| compound | symmetry | method | remark | bulk over shear modulus | longitudinal sound speed [km/s] | transverse sound speed [km/s] | mean sound speed [km/s] | Debye temperature [K] | minimum lattice thermal conductivity [W/(m K)] |
|---|---|---|---|---|---|---|---|---|---|
| calcium platinum zinc silicide (CaPtZn₂Si) | No. 44 | r²SCAN | metallic, and in good metals electrons carry most of the heat | 2.92 | 4.30 | 2.08 | 2.34 | 267 | 0.69 |